We ran DD-PBE0 on HSE06 geometries on a defect pair of a magnesium atom occupying a hafnium lattice site and a vacancy on the oxygen sublattice (Mg_Hf–V_O) in ferroelectric orthorhombic HfO2 (charge -1, spin 1/2, on the O site with 3 Hf at a mean 2.10 Å, about C1 symmetry, nucleus: Hf with 6 O at 2.02 to 2.20 Å, with the most spin) (remark: the electron may be partly the host's own) and found that its Voronoi spin population of the atom is 0.250 electrons.